Simulation summary

When [Pb(C4H4O6)(H2O)] dissolved in water (distorted seesaw, singlet, ligand bound by 1 alcohol OH and 2 carboxyl O, protonated at alcohol O and coordinated alcohol O; ligand, in any protonation state: L-tartrate) is calculated with B3LYP-D4/C-PCM with no outer waters, the distance from the Pb center to the coordinated carboxyl oxygen is 2.380 Å, the bond length from Pb to the ligand's alcohol OH is 2.574 Å and the distance between lead and the coordinated water oxygen is 2.582 Å.